Relaxed structures from a DFT study of C on O's site next to Nb on Hf's site in HfO2 (P21/c)

They can include metastable forms and reference structures, such as a clean host or a free molecule. Learned potentials proposed many of the starting structures, and made any amorphous part.

A periodic cell (CHf47NbO95, charge +2, net moment 1 μB), relaxed in HSE06:
144
Lattice="-4.2463 10.3485 -5.2284 4.2463 10.3485 5.2284 11.134 -5.1742 -5.2284" pbc="T T T"
Hf 7.739 7.616 -9.004
O 6.364 6.391 -7.927
O 6.655 3.897 -7.715
O 6.714 9.07 -7.726
O 8.524 1.69 -7.062
O 3.453 6.843 -7.065
Hf 5.062 2.757 -6.754
Hf -0.011 7.99 -6.746
Hf 5.124 7.978 -6.748
Nb 7.201 5.237 -6.352
Hf 7.33 0.208 -6.313
Hf 2.221 5.389 -6.318
Hf 2.208 10.563 -6.317
Hf 7.354 10.574 -6.317
C 8.446 6.816 -6.163
O 9.046 -0.877 -6.017
O 3.936 4.272 -5.998
O 8.92 4.276 -6.025
O -1.213 9.47 -5.987
O 3.924 9.452 -6.028
O 9.098 9.527 -6.028
O 10.902 1.326 -5.351
O 10.885 -3.83 -5.342
O 5.765 1.344 -5.333
O 5.806 6.438 -5.338
O 0.656 6.507 -5.345
O 10.955 6.499 -5.336
O 0.637 11.675 -5.33
O 5.766 11.687 -5.349
O 10.91 11.682 -5.341
O 6.272 3.875 -5.075
O 1.118 9.028 -5.109
O 6.228 9.018 -5.125
O 8.31 6.383 -4.845
O 8.094 0.908 -4.439
O 2.968 6.073 -4.438
O 2.964 11.245 -4.45
O 8.08 11.238 -4.44
O -2.199 11.239 -4.346
Hf 9.782 15.293 -4.168
Hf 9.782 -0.195 -4.146
Hf 9.869 4.935 -4.149
Hf 4.639 4.954 -4.11
Hf 4.652 10.15 -4.149
Hf -0.46 10.151 -4.122
Hf 9.791 10.152 -4.136
Hf 6.896 2.372 -3.678
Hf 12.038 2.356 -3.7
Hf 12.05 7.541 -3.697
Hf 1.769 7.561 -3.705
Hf 6.847 7.624 -3.676
Hf 1.78 12.731 -3.702
Hf 6.88 12.72 -3.712
Hf 12.038 12.699 -3.714
O 8.646 -1.72 -3.399
O 3.465 3.473 -3.378
O 8.563 3.588 -3.393
O -1.657 8.653 -3.392
O 3.486 8.654 -3.396
O 8.577 8.68 -3.396
O 3.483 13.838 -3.394
O 8.606 13.811 -3.407
O -1.672 13.748 -3.306
O 10.456 6.413 -2.755
O 5.33 1.252 -2.718
O 10.452 1.256 -2.734
O 5.325 6.444 -2.729
O 0.194 6.452 -2.729
O 0.191 11.63 -2.707
O 5.323 11.592 -2.727
O 10.452 11.605 -2.726
O 5.35 16.785 -2.727
O 5.815 -1.263 -2.496
O 0.675 3.929 -2.499
O 5.783 3.915 -2.486
O 10.933 3.913 -2.52
O 0.667 9.102 -2.495
O 5.82 9.067 -2.507
O 10.914 9.079 -2.497
O 0.706 14.298 -2.512
O 5.813 14.262 -2.5
O 7.721 6.747 -1.988
O 2.512 1.691 -1.801
O 7.665 1.7 -1.839
O 12.766 1.718 -1.823
O 2.522 6.867 -1.82
O 12.768 6.882 -1.824
O 7.639 12.023 -1.835
O 2.529 12.055 -1.827
O 2.54 17.222 -1.837
Hf -0.905 2.806 -1.545
Hf 4.22 2.791 -1.508
Hf 9.358 2.815 -1.525
Hf -0.913 7.96 -1.549
Hf 4.218 7.963 -1.514
Hf 9.359 7.967 -1.543
Hf -0.797 13.203 -1.452
Hf 4.241 13.156 -1.522
Hf 1.328 0.207 -1.067
Hf 1.336 5.393 -1.093
Hf 6.461 5.376 -1.089
Hf 11.587 5.39 -1.092
Hf 1.363 10.571 -1.1
Hf 6.451 10.552 -1.072
Hf 1.36 15.759 -1.091
O 8.152 4.261 -0.761
O 13.3 4.293 -0.797
O 8.144 9.408 -0.773
O 3.043 9.453 -0.786
O 3.053 14.639 -0.786
O 3.014 4.251 -0.741
O 4.879 6.48 -0.109
O 10.028 6.509 -0.126
O 4.889 11.671 -0.11
O 0.228 3.842 0.103
O 5.356 3.843 0.121
O 10.491 3.853 0.105
O 0.179 9.016 0.103
O 5.362 9.007 0.111
O 10.493 9.026 0.119
O 0.26 14.201 0.125
O 5.375 14.189 0.116
O 0.228 19.367 0.128
O 7.242 6.113 0.741
O 2.068 6.023 0.814
O 12.352 6.066 0.783
O 2.094 11.22 0.8
O 7.218 11.242 0.781
O 2.102 16.42 0.783
Hf 3.783 4.941 1.107
Hf 8.92 4.966 1.087
Hf 3.797 10.131 1.097
Hf 8.915 10.123 1.094
Hf 3.809 15.31 1.083
Hf 6.023 7.549 1.526
Hf 11.153 7.548 1.526
Hf 6.013 12.712 1.536
O 2.605 8.633 1.813
O 2.608 13.826 1.819
O 7.72 8.67 1.852
O 4.449 6.44 2.498
O 4.444 11.607 2.507
O 4.923 9.098 2.741
Hf 3.359 7.97 3.696

A periodic cell (CHf47NbO95, charge -1), relaxed in HSE06:
144
Lattice="-4.2463 10.3485 -5.2284 4.2463 10.3485 5.2284 11.134 -5.1742 -5.2284" pbc="T T T"
Hf 7.779 7.538 -8.942
O 6.173 6.549 -7.981
C 6.778 4.012 -7.677
O 6.69 9.119 -7.731
O 8.558 1.676 -7.055
O 8.511 6.815 -7.069
O 3.393 6.889 -7.038
Hf 5.157 2.847 -6.756
Hf -0.012 7.974 -6.758
Hf 5.122 7.976 -6.757
Nb 7.294 5.333 -6.413
Hf 7.341 0.22 -6.32
Hf 2.218 5.388 -6.309
Hf 2.216 10.564 -6.312
Hf 7.343 10.566 -6.319
O 9.05 -0.894 -6.015
O 3.899 4.276 -5.993
O 9.035 4.332 -6.038
O 9.038 9.441 -6.017
O -1.188 9.476 -6.039
O 3.925 9.477 -6.018
O 10.912 -3.845 -5.35
O 5.776 6.457 -5.389
O 5.784 1.338 -5.335
O 10.898 1.334 -5.346
O 0.638 6.504 -5.342
O 10.893 6.503 -5.34
O 0.647 11.681 -5.341
O 5.773 11.671 -5.347
O 10.881 11.674 -5.346
O 6.245 3.865 -5.064
O 1.121 9.017 -5.113
O 6.239 8.995 -5.116
O -2.149 11.239 -4.457
O 8.094 0.89 -4.437
O 8.079 6.04 -4.4
O 2.959 6.065 -4.432
O 2.957 11.229 -4.425
O 8.092 11.224 -4.44
Hf 9.799 -0.212 -4.139
Hf 4.673 4.958 -4.139
Hf 9.774 4.971 -4.143
Hf -0.456 10.127 -4.146
Hf 4.676 10.132 -4.141
Hf 9.805 10.128 -4.135
Hf 9.839 15.31 -4.107
Hf 6.901 2.374 -3.699
Hf 12.018 2.38 -3.703
Hf 1.77 7.547 -3.697
Hf 6.917 7.524 -3.718
Hf 12.024 7.539 -3.695
Hf 1.769 12.719 -3.694
Hf 6.918 12.719 -3.69
Hf 12.002 12.751 -3.692
O 8.597 -1.679 -3.395
O 3.481 3.476 -3.394
O 8.62 3.458 -3.408
O -1.596 8.602 -3.441
O 3.485 8.644 -3.407
O 8.615 8.638 -3.403
O -1.651 13.816 -3.393
O 3.48 13.816 -3.409
O 8.586 13.84 -3.406
O 5.327 1.261 -2.727
O 10.451 1.269 -2.732
O 0.209 6.428 -2.725
O 5.333 6.438 -2.742
O 10.457 6.428 -2.724
O 0.197 11.598 -2.727
O 5.318 11.61 -2.732
O 10.455 11.57 -2.724
O 5.326 16.781 -2.729
O 5.798 -1.25 -2.496
O 0.676 3.917 -2.494
O 5.797 3.919 -2.477
O 10.934 3.917 -2.492
O 0.685 9.092 -2.493
O 5.805 9.1 -2.503
O 10.939 9.075 -2.493
O 0.662 14.256 -2.486
O 5.795 14.269 -2.495
O 2.522 1.707 -1.828
O 7.645 1.709 -1.813
O 12.775 1.697 -1.827
O 2.528 6.876 -1.819
O 7.638 6.889 -1.805
O 12.781 6.868 -1.819
O 7.651 12.042 -1.837
O 2.515 12.053 -1.814
O 2.516 17.233 -1.817
Hf -0.893 2.801 -1.526
Hf 4.23 2.803 -1.52
Hf 9.364 2.802 -1.524
Hf -0.91 7.982 -1.534
Hf 4.242 7.98 -1.533
Hf 9.362 7.972 -1.521
Hf -0.913 13.133 -1.523
Hf 4.233 13.148 -1.528
Hf 1.336 0.209 -1.097
Hf 1.332 5.394 -1.086
Hf 6.461 5.39 -1.084
Hf 11.601 5.382 -1.069
Hf 1.328 10.559 -1.084
Hf 6.473 10.574 -1.099
Hf 1.331 15.738 -1.076
O 3.039 4.287 -0.781
O 8.17 4.294 -0.795
O 13.296 4.276 -0.782
O 3.044 9.464 -0.797
O 8.179 9.469 -0.793
O 3.045 14.638 -0.8
O 4.887 6.502 -0.119
O 10.01 6.502 -0.112
O 4.891 11.677 -0.119
O 0.236 3.845 0.115
O 5.357 3.845 0.13
O 10.482 3.84 0.118
O 0.218 9.019 0.111
O 5.364 9.012 0.107
O 10.491 9.017 0.118
O 0.229 14.183 0.118
O 5.356 14.191 0.118
O 0.253 19.359 0.061
O 7.203 6.048 0.801
O 2.078 6.059 0.796
O 12.329 6.064 0.805
O 2.079 11.224 0.794
O 7.209 11.233 0.792
O 2.071 16.375 0.793
Hf 3.786 4.956 1.097
Hf 8.921 4.957 1.09
Hf 3.797 10.131 1.079
Hf 8.924 10.138 1.085
Hf 3.78 15.311 1.087
Hf 6.02 7.546 1.524
Hf 11.152 7.544 1.531
Hf 6.022 12.723 1.525
O 2.601 8.646 1.817
O 7.735 8.639 1.812
O 2.608 13.805 1.82
O 4.451 6.427 2.496
O 4.451 11.602 2.493
O 4.926 9.091 2.707
Hf 3.352 7.981 3.7

A periodic cell (CHf47NbO95, charge -2, net moment 1 μB), relaxed in HSE06:
144
Lattice="-4.2463 10.3485 -5.2284 4.2463 10.3485 5.2284 11.134 -5.1742 -5.2284" pbc="T T T"
Hf 7.777 7.524 -8.924
O 6.127 6.564 -8.014
C 6.763 3.981 -7.726
O 6.688 9.126 -7.73
O 8.583 1.639 -7.069
O 8.51 6.873 -7.07
O 3.386 6.899 -7.031
Hf 5.178 2.866 -6.779
Hf -0.01 7.975 -6.76
Hf 5.135 7.97 -6.752
Nb 7.283 5.324 -6.355
Hf 7.346 0.222 -6.325
Hf 2.222 5.389 -6.308
Hf 2.219 10.562 -6.31
Hf 7.343 10.571 -6.317
O 9.048 -0.91 -6.006
O 3.902 4.29 -5.995
O 9.08 4.286 -6.01
O -1.179 9.48 -6.045
O 3.927 9.477 -6.014
O 9.051 9.468 -6.027
O 10.923 -3.847 -5.361
O 5.791 1.33 -5.338
O 10.905 1.333 -5.342
O 0.636 6.507 -5.345
O 5.729 6.521 -5.318
O 10.894 6.504 -5.339
O 0.65 11.684 -5.342
O 5.768 11.676 -5.346
O 10.874 11.68 -5.344
O 1.125 9.016 -5.112
O 6.256 9.023 -5.116
O 6.226 3.846 -5.046
O -2.145 11.232 -4.457
O 8.102 0.897 -4.443
O 8.069 6.023 -4.399
O 2.944 6.054 -4.421
O 2.956 11.226 -4.421
O 8.092 11.229 -4.438
Hf 9.779 4.954 -4.151
Hf 9.801 -0.217 -4.136
Hf 4.677 4.965 -4.142
Hf -0.455 10.124 -4.143
Hf 4.677 10.132 -4.144
Hf 9.808 10.132 -4.137
Hf 9.852 15.302 -4.096
Hf 6.898 2.369 -3.703
Hf 12.025 2.378 -3.701
Hf 1.769 7.545 -3.696
Hf 6.906 7.527 -3.72
Hf 12.023 7.538 -3.697
Hf 1.767 12.721 -3.692
Hf 6.915 12.72 -3.687
Hf 11.988 12.784 -3.674
O 8.584 -1.663 -3.388
O 3.48 3.476 -3.394
O 8.612 3.461 -3.395
O -1.579 8.594 -3.445
O 3.491 8.638 -3.409
O 8.622 8.63 -3.417
O -1.643 13.818 -3.411
O 3.48 13.814 -3.412
O 8.542 13.863 -3.404
O 5.326 1.261 -2.729
O 10.451 1.271 -2.731
O 0.225 6.415 -2.728
O 5.329 6.434 -2.718
O 10.46 6.426 -2.725
O 0.201 11.596 -2.729
O 5.309 11.607 -2.73
O 10.45 11.556 -2.72
O 5.325 16.783 -2.732
O 5.794 -1.244 -2.496
O 0.679 3.908 -2.488
O 5.797 3.919 -2.472
O 10.932 3.914 -2.493
O 0.696 9.09 -2.492
O 5.81 9.098 -2.508
O 10.943 9.068 -2.492
O 0.667 14.26 -2.49
O 5.786 14.272 -2.493
O 2.526 1.709 -1.829
O 7.645 1.705 -1.81
O 12.775 1.705 -1.826
O 2.528 6.883 -1.809
O 7.638 6.888 -1.809
O 12.786 6.862 -1.823
O 7.646 12.04 -1.84
O 2.513 12.056 -1.813
O 2.517 17.235 -1.82
Hf -0.889 2.797 -1.521
Hf 4.231 2.805 -1.522
Hf 9.362 2.805 -1.524
Hf -0.909 7.98 -1.53
Hf 4.243 7.98 -1.532
Hf 9.364 7.968 -1.528
Hf -0.932 13.131 -1.532
Hf 4.232 13.149 -1.527
Hf 1.337 0.208 -1.1
Hf 1.333 5.39 -1.084
Hf 6.458 5.392 -1.083
Hf 11.603 5.381 -1.065
Hf 1.325 10.559 -1.083
Hf 6.478 10.578 -1.103
Hf 1.328 15.742 -1.067
O 3.047 4.295 -0.787
O 8.165 4.293 -0.792
O 13.292 4.269 -0.785
O 3.053 9.474 -0.804
O 8.181 9.468 -0.8
O 3.044 14.638 -0.806
O 4.888 6.505 -0.111
O 9.999 6.5 -0.117
O 4.895 11.678 -0.12
O 0.267 19.363 0.026
O 0.238 3.846 0.119
O 5.36 3.847 0.13
O 10.473 3.841 0.115
O 0.259 9.02 0.122
O 5.368 9.011 0.101
O 10.49 9.012 0.116
O 0.232 14.185 0.122
O 5.354 14.19 0.119
O 7.203 6.048 0.802
O 2.082 6.057 0.799
O 12.313 6.065 0.803
O 2.085 11.228 0.792
O 7.21 11.231 0.791
O 2.074 16.368 0.786
Hf 3.792 4.957 1.1
Hf 8.922 4.958 1.089
Hf 3.801 10.133 1.074
Hf 8.929 10.139 1.078
Hf 3.772 15.315 1.086
Hf 6.021 7.548 1.524
Hf 11.157 7.544 1.532
Hf 6.025 12.727 1.525
O 2.61 8.646 1.812
O 7.739 8.638 1.806
O 2.611 13.802 1.822
O 4.452 6.43 2.499
O 4.456 11.601 2.488
O 4.934 9.094 2.692
Hf 3.357 7.985 3.699

A periodic cell (CHf47NbO95, charge +2, net moment 1 μB), relaxed in DD-r2SCAN (22% exact exchange):
144
Lattice="-4.2408 10.328 -5.2028 4.2408 10.328 5.2028 11.0645 -5.164 -5.2028" pbc="T T T"
Hf 7.674 7.601 -8.964
O 6.302 6.379 -7.885
O 6.607 3.89 -7.687
O 6.667 9.054 -7.694
O 8.447 1.71 -7.01
O 3.402 6.85 -7.015
Hf 5.019 2.748 -6.724
Hf -0.028 7.97 -6.714
Hf 5.083 7.959 -6.717
Hf 7.275 0.206 -6.285
Nb 7.153 5.222 -6.324
Hf 2.19 5.375 -6.29
Hf 2.179 10.538 -6.288
Hf 7.3 10.55 -6.289
C 8.371 6.828 -6.115
O 8.999 -0.854 -6.008
O 3.914 4.283 -5.989
O 8.872 4.29 -6.023
O -1.21 9.471 -5.977
O 3.902 9.453 -6.018
O 9.055 9.534 -6.022
O 10.81 -3.821 -5.313
O 5.715 1.343 -5.303
O 10.827 1.326 -5.323
O 5.756 6.426 -5.309
O 0.631 6.496 -5.316
O 10.882 6.488 -5.307
O 0.613 11.654 -5.301
O 5.716 11.666 -5.32
O 10.836 11.663 -5.311
O 6.232 3.865 -5.059
O 1.104 9.008 -5.091
O 6.19 9 -5.106
O 8.246 6.353 -4.801
O 8.029 0.887 -4.401
O 2.925 6.04 -4.4
O 2.924 11.203 -4.411
O 8.014 11.196 -4.403
O -2.214 11.197 -4.308
Hf 9.725 -0.192 -4.127
Hf 4.605 4.948 -4.091
Hf 9.812 4.933 -4.131
Hf -0.468 10.134 -4.104
Hf 4.621 10.132 -4.129
Hf 9.734 10.135 -4.118
Hf 9.725 15.266 -4.149
Hf 6.849 2.369 -3.661
Hf 11.967 2.356 -3.685
Hf 1.749 7.549 -3.689
Hf 11.979 7.53 -3.681
Hf 6.806 7.607 -3.666
Hf 1.76 12.709 -3.685
Hf 6.835 12.698 -3.697
Hf 11.966 12.677 -3.698
O 8.61 -1.738 -3.403
O 3.454 3.445 -3.381
O 8.52 3.568 -3.397
O -1.642 8.614 -3.398
O 3.474 8.615 -3.4
O 8.54 8.647 -3.399
O 3.471 13.792 -3.396
O 8.568 13.764 -3.411
O -1.664 13.704 -3.305
O 5.29 1.247 -2.702
O 10.385 1.253 -2.719
O 0.179 6.436 -2.713
O 5.287 6.429 -2.714
O 10.392 6.399 -2.738
O 0.177 11.604 -2.691
O 5.283 11.568 -2.711
O 10.387 11.579 -2.709
O 5.309 16.751 -2.711
O 5.787 -1.259 -2.49
O 0.673 3.923 -2.494
O 5.754 3.909 -2.48
O 10.878 3.908 -2.515
O 0.664 9.086 -2.49
O 5.79 9.053 -2.5
O 10.863 9.063 -2.492
O 5.785 14.236 -2.495
O 0.701 14.27 -2.505
O 7.668 6.748 -1.964
O 2.479 1.708 -1.776
O 7.609 1.714 -1.816
O 12.681 1.74 -1.797
O 2.49 6.874 -1.793
O 12.686 6.89 -1.797
O 7.582 12.019 -1.811
O 2.496 12.053 -1.8
O 2.506 17.209 -1.809
Hf -0.903 2.798 -1.538
Hf 4.198 2.782 -1.502
Hf 9.31 2.807 -1.519
Hf -0.908 7.939 -1.545
Hf 4.196 7.944 -1.508
Hf 9.312 7.949 -1.538
Hf 4.219 13.127 -1.516
Hf -0.796 13.172 -1.447
Hf 1.316 0.203 -1.065
Hf 1.325 5.379 -1.089
Hf 6.424 5.362 -1.084
Hf 11.526 5.377 -1.089
Hf 1.353 10.546 -1.096
Hf 6.414 10.528 -1.069
Hf 1.348 15.723 -1.086
O 3.011 4.263 -0.756
O 8.122 4.269 -0.773
O 13.249 4.306 -0.814
O 8.114 9.407 -0.787
O 3.043 9.457 -0.803
O 3.051 14.631 -0.802
O 4.848 6.469 -0.105
O 9.972 6.498 -0.122
O 4.858 11.65 -0.106
O 0.233 3.833 0.094
O 5.335 3.832 0.115
O 10.448 3.844 0.097
O 0.184 8.998 0.094
O 5.343 8.986 0.106
O 10.449 9.006 0.111
O 0.266 14.17 0.118
O 5.357 14.158 0.109
O 0.234 19.327 0.121
O 2.044 5.99 0.828
O 12.279 6.033 0.796
O 7.195 6.082 0.754
O 2.07 11.174 0.815
O 7.171 11.2 0.793
O 2.078 16.364 0.798
Hf 3.769 4.935 1.102
Hf 8.882 4.959 1.081
Hf 3.784 10.114 1.09
Hf 8.876 10.106 1.087
Hf 3.796 15.283 1.075
Hf 5.995 7.537 1.519
Hf 11.102 7.537 1.517
Hf 5.987 12.689 1.526
O 2.613 8.594 1.782
O 7.701 8.633 1.825
O 2.618 13.776 1.789
O 4.428 6.424 2.49
O 4.424 11.581 2.498
O 4.913 9.082 2.721
Hf 3.354 7.951 3.677

A periodic cell (CHf47NbO95, charge -1), relaxed in DD-r2SCAN (22% exact exchange):
144
Lattice="-4.2408 10.328 -5.2028 4.2408 10.328 5.2028 11.0645 -5.164 -5.2028" pbc="T T T"
Hf 7.714 7.528 -8.899
O 6.115 6.536 -7.939
O 6.643 9.103 -7.699
C 6.727 4.007 -7.645
O 8.487 1.688 -7.006
O 8.44 6.821 -7.02
O 3.343 6.895 -6.987
Hf 5.112 2.838 -6.724
Hf -0.03 7.956 -6.725
Hf 5.079 7.959 -6.723
Nb 7.241 5.318 -6.381
Hf 7.286 0.217 -6.29
Hf 2.187 5.375 -6.279
Hf 2.186 10.541 -6.282
Hf 7.287 10.543 -6.288
O 9.003 -0.873 -6.003
O 3.874 4.285 -5.979
O 8.988 4.339 -6.02
O 8.991 9.443 -6.006
O -1.185 9.478 -6.029
O 3.903 9.481 -6.007
O 5.725 6.45 -5.355
O 10.838 -3.834 -5.321
O 5.735 1.339 -5.305
O 10.824 1.335 -5.315
O 0.614 6.495 -5.311
O 10.818 6.493 -5.309
O 0.623 11.661 -5.31
O 5.723 11.652 -5.316
O 10.808 11.654 -5.316
O 1.108 8.998 -5.094
O 6.201 8.978 -5.097
O 6.204 3.856 -5.043
O 8.028 0.87 -4.399
O 2.917 6.034 -4.392
O 8.014 6.009 -4.355
O -2.162 11.201 -4.422
O 2.916 11.186 -4.385
O 8.025 11.183 -4.402
Hf 9.741 -0.208 -4.119
Hf 4.64 4.953 -4.118
Hf 9.717 4.965 -4.12
Hf -0.464 10.112 -4.126
Hf 4.643 10.117 -4.121
Hf 9.747 10.112 -4.115
Hf 9.78 15.286 -4.09
Hf 6.856 2.374 -3.681
Hf 11.948 2.379 -3.686
Hf 1.749 7.537 -3.681
Hf 6.87 7.514 -3.699
Hf 11.954 7.529 -3.679
Hf 1.749 12.698 -3.677
Hf 6.872 12.698 -3.674
Hf 11.935 12.728 -3.678
O 8.558 -1.692 -3.395
O 8.583 3.431 -3.409
O 3.468 3.45 -3.394
O -1.584 8.568 -3.442
O 3.474 8.607 -3.41
O 8.578 8.602 -3.404
O -1.637 13.772 -3.394
O 3.469 13.768 -3.411
O 8.547 13.794 -3.41
O 5.288 1.257 -2.709
O 10.386 1.265 -2.714
O 0.194 6.415 -2.707
O 5.293 6.424 -2.723
O 10.393 6.415 -2.705
O 10.391 11.547 -2.707
O 0.183 11.574 -2.709
O 5.278 11.585 -2.714
O 5.286 16.747 -2.711
O 5.77 -1.244 -2.489
O 0.673 3.912 -2.488
O 5.768 3.914 -2.471
O 10.88 3.913 -2.486
O 0.682 9.078 -2.487
O 5.778 9.084 -2.498
O 10.885 9.06 -2.487
O 0.66 14.231 -2.48
O 5.766 14.244 -2.489
O 2.491 1.724 -1.803
O 7.589 1.728 -1.786
O 12.695 1.714 -1.801
O 2.497 6.884 -1.793
O 7.58 6.899 -1.777
O 12.701 6.876 -1.795
O 7.595 12.038 -1.812
O 2.483 12.052 -1.788
O 2.484 17.221 -1.791
Hf -0.891 2.793 -1.519
Hf 4.207 2.795 -1.513
Hf 9.316 2.795 -1.517
Hf -0.906 7.963 -1.527
Hf 4.219 7.962 -1.526
Hf 9.313 7.955 -1.514
Hf -0.91 13.105 -1.516
Hf 4.21 13.12 -1.521
Hf 1.326 0.207 -1.094
Hf 1.321 5.381 -1.081
Hf 6.425 5.378 -1.079
Hf 11.539 5.37 -1.066
Hf 1.318 10.537 -1.08
Hf 6.437 10.55 -1.095
Hf 1.32 15.704 -1.073
O 3.037 4.3 -0.795
O 8.144 4.308 -0.81
O 13.243 4.29 -0.8
O 3.043 9.467 -0.812
O 8.152 9.473 -0.808
O 3.043 14.632 -0.816
O 4.857 6.493 -0.113
O 9.955 6.493 -0.106
O 4.862 11.657 -0.114
O 0.242 3.837 0.108
O 5.339 3.837 0.123
O 10.438 3.832 0.112
O 0.226 9.001 0.105
O 5.346 8.994 0.1
O 10.447 8.998 0.112
O 0.236 14.154 0.111
O 5.337 14.162 0.112
O 0.259 19.319 0.054
O 2.057 6.028 0.809
O 7.156 6.016 0.815
O 12.258 6.035 0.817
O 2.058 11.183 0.807
O 7.163 11.192 0.805
O 2.05 16.323 0.806
Hf 3.774 4.951 1.091
Hf 8.883 4.951 1.085
Hf 3.784 10.115 1.073
Hf 8.886 10.123 1.079
Hf 3.768 15.285 1.082
Hf 5.995 7.535 1.515
Hf 11.101 7.534 1.523
Hf 5.996 12.703 1.517
O 2.609 8.61 1.789
O 7.718 8.603 1.784
O 2.616 13.759 1.792
O 4.431 6.414 2.488
O 4.431 11.578 2.484
O 4.917 9.076 2.687
Hf 3.349 7.963 3.681

A periodic cell (CHf47NbO95, charge -2, net moment 1 μB), relaxed in DD-r2SCAN (22% exact exchange):
144
Lattice="-4.2408 10.328 -5.2028 4.2408 10.328 5.2028 11.0645 -5.164 -5.2028" pbc="T T T"
Hf 7.711 7.514 -8.881
O 6.064 6.556 -7.979
C 6.705 3.978 -7.693
O 6.639 9.111 -7.698
O 8.509 1.654 -7.019
O 3.335 6.904 -6.979
O 8.436 6.881 -7.02
Hf 5.13 2.855 -6.745
Hf -0.029 7.957 -6.726
Hf 5.09 7.953 -6.719
Hf 7.289 0.219 -6.295
Nb 7.232 5.305 -6.322
Hf 2.189 5.376 -6.278
Hf 2.186 10.538 -6.279
Hf 7.287 10.548 -6.287
O 8.999 -0.889 -5.994
O 3.874 4.298 -5.98
O 9.039 4.294 -5.992
O -1.176 9.483 -6.033
O 3.903 9.479 -6.001
O 9.004 9.472 -6.016
O 10.849 -3.837 -5.333
O 5.739 1.327 -5.308
O 10.83 1.333 -5.311
O 0.61 6.498 -5.314
O 5.68 6.513 -5.289
O 10.82 6.493 -5.307
O 0.625 11.663 -5.311
O 5.717 11.656 -5.314
O 10.8 11.661 -5.313
O 1.111 8.997 -5.092
O 6.216 9.004 -5.097
O 6.18 3.831 -5.022
O 8.036 0.878 -4.405
O 2.902 6.023 -4.382
O 8.004 5.992 -4.353
O -2.159 11.194 -4.421
O 2.912 11.183 -4.38
O 8.024 11.187 -4.399
Hf 9.742 -0.212 -4.116
Hf 9.722 4.947 -4.127
Hf 4.643 4.958 -4.121
Hf -0.464 10.109 -4.123
Hf 4.643 10.116 -4.123
Hf 9.749 10.117 -4.117
Hf 9.791 15.278 -4.08
Hf 6.851 2.367 -3.683
Hf 11.955 2.377 -3.684
Hf 1.749 7.534 -3.679
Hf 6.859 7.517 -3.702
Hf 11.952 7.528 -3.68
Hf 1.745 12.699 -3.674
Hf 6.867 12.699 -3.671
Hf 11.92 12.761 -3.66
O 8.541 -1.673 -3.387
O 8.573 3.434 -3.394
O 3.466 3.451 -3.393
O -1.568 8.561 -3.445
O 3.478 8.601 -3.411
O 8.583 8.594 -3.418
O -1.63 13.773 -3.411
O 3.468 13.766 -3.414
O 8.502 13.816 -3.409
O 5.285 1.257 -2.711
O 10.385 1.268 -2.712
O 0.209 6.401 -2.71
O 5.289 6.419 -2.7
O 10.395 6.413 -2.706
O 10.385 11.533 -2.703
O 0.186 11.572 -2.71
O 5.267 11.582 -2.712
O 5.284 16.748 -2.713
O 5.764 -1.24 -2.489
O 0.674 3.904 -2.482
O 5.767 3.914 -2.464
O 10.877 3.91 -2.486
O 0.692 9.076 -2.486
O 5.78 9.082 -2.502
O 10.888 9.053 -2.486
O 0.664 14.235 -2.483
O 5.756 14.246 -2.486
O 2.494 1.727 -1.804
O 7.587 1.722 -1.782
O 12.694 1.724 -1.799
O 2.496 6.89 -1.783
O 7.58 6.897 -1.781
O 12.704 6.87 -1.798
O 7.588 12.036 -1.815
O 2.481 12.055 -1.786
O 2.484 17.223 -1.793
Hf -0.887 2.789 -1.515
Hf 4.208 2.798 -1.514
Hf 9.312 2.797 -1.515
Hf -0.904 7.961 -1.523
Hf 4.219 7.961 -1.524
Hf 9.314 7.95 -1.52
Hf -0.929 13.104 -1.524
Hf 4.208 13.121 -1.52
Hf 1.327 0.206 -1.097
Hf 1.322 5.376 -1.079
Hf 6.421 5.379 -1.078
Hf 11.54 5.37 -1.062
Hf 1.314 10.536 -1.078
Hf 6.44 10.554 -1.098
Hf 1.316 15.708 -1.063
O 3.044 4.307 -0.8
O 8.136 4.307 -0.807
O 13.238 4.283 -0.803
O 3.051 9.478 -0.819
O 8.151 9.47 -0.814
O 3.042 14.632 -0.821
O 4.857 6.496 -0.105
O 9.942 6.491 -0.111
O 4.865 11.658 -0.115
O 0.272 19.323 0.022
O 0.243 3.837 0.113
O 5.34 3.838 0.124
O 10.428 3.833 0.109
O 0.268 9 0.117
O 5.349 8.993 0.095
O 10.445 8.992 0.11
O 0.237 14.156 0.115
O 5.333 14.161 0.113
O 2.06 6.026 0.813
O 7.154 6.016 0.817
O 12.24 6.035 0.815
O 2.064 11.187 0.806
O 7.163 11.19 0.804
O 2.051 16.316 0.801
Hf 3.778 4.951 1.095
Hf 8.882 4.953 1.085
Hf 3.787 10.117 1.068
Hf 8.89 10.123 1.072
Hf 3.759 15.289 1.081
Hf 5.994 7.537 1.516
Hf 11.104 7.534 1.524
Hf 5.998 12.706 1.516
O 2.618 8.608 1.784
O 7.72 8.601 1.779
O 2.618 13.756 1.794
O 4.431 6.417 2.492
O 4.435 11.577 2.479
O 4.924 9.079 2.674
Hf 3.354 7.967 3.68
